Formula	Symmetry	System	Functional	Remark	Result	experiment
orthorhombic Ni<sub>3</sub>Pt<sub>3</sub>Fe<sub>2</sub>	Pmmm, No. 47	-	PET-OMat-S (machine-learned potential)	-	mean atomic volume 12.6 A^3/atom	-
tetragonal GeSb<sub>2</sub>Se<sub>4</sub>	I-4m2, No. 119	-	rev-vdW-DF2	-	a 5.714 Å; cell length c 11.25 Å; density 5.714 g/cm^3; average nearest-neighbor distance 2.822 Å; shortest interatomic distance involving Ge 2.780 Å	-
cuprite (Cu<sub>2</sub>O)	-	-	DFT (PBE)	-	theoretical band gap E<sub>g</sub> 0.69 eV	band gap = 2.2 eV (cuprite)
MgAg3	Pm-3m	on the lattice of MgPd3	AM05	-	mean density of states in a window of roughly ±0.2 eV centred on E<sub>F</sub> 0.248 states/eV per atom; mean Fermi velocity ⟨v<sub>F</sub>⟩ 12.55 10⁵ m/s	-
hexagonal ordered W<sub>0.5</sub>Mo<sub>0.5</sub>Ru<sub>3</sub>	P-6m2, No. 187	-	r2SCAN+SOC	-	mean density of states in a window of roughly ±0.2 eV centred on E<sub>F</sub> 0.960 states/eV per atom	-
SbBAs2	P3m1	-	DFT (LDA)	doubtful: it includes the strain energy of another functional's geometry	enthalpy of formation 0.40 eV/atom	-
Pd	-	-	r2SCAN+rVV10	-	theoretical band gap E<sub>g</sub> 0.00 eV	band gap = 0 eV (a metal, no gap)
trigonal Mg<sub>2</sub>CaN<sub>2</sub>	P-3m1, No. 164	-	SevenNet-l3i5 (machine-learned potential)	-	mean atomic volume 13.4 A^3/atom	-
monoclinic ordered Sn<sub>0.5</sub>Si<sub>1.5</sub>GeC	Cm, No. 8	uniaxial strain ∥ [001]: +2%, transverse dimensions constant	GFN1-xTB (tight binding)	-	mean density of states in a window of roughly ±0.2 eV centred on E<sub>F</sub> 0.073 states/eV per atom; strain energy per atom 3.972 meV per atom; uniaxial stress σ (positive in tension) 3.657 GPa	-
cubic InAuLi<sub>2</sub>	F-43m, No. 216	-	DFT (PBE)	-	theoretical band gap E<sub>g</sub> 0.00 eV	-
rhombohedral W<sub>2</sub>N	R-3m, No. 166	-	DFT (r2SCAN)	-	theoretical band gap E<sub>g</sub> 0.00 eV	-
spinel In<sub>2</sub>ZnO<sub>4</sub>	Fd-3m, No. 227	[110] axis strained uniaxially by +1%	DFT (PBEsol)	-	electron effective mass 0.17 m0	-
rhombohedral AuPt	R-3m, No. 166	-	PET-MAD-S 1.6 (machine-learned potential)	-	mean atomic volume 16.3 A^3/atom	-
trigonal VCrO<sub>2</sub>F<sub>4</sub>	P3<sub>1</sub>, No. 144	-	DFT (r2SCAN)	-	magnetization M 0.38 μB per atom	-
rock-salt CaS	Fm-3m, No. 225	(111)-plane biaxial strain: +2.4%	AM05	-	theoretical E<sub>g</sub> (direct) 3.008 eV	unstrained CaS (Fm-3m): smallest direct gap = 5.3 eV
orthorhombic NiPdSi<sub>2</sub>	Pmn2<sub>1</sub>, No. 31	-3.6% biaxial (010) strain at constant perpendicular cell length	DFT (PBEsol)	doubtful	strain energy per atom 46.94 meV per atom	-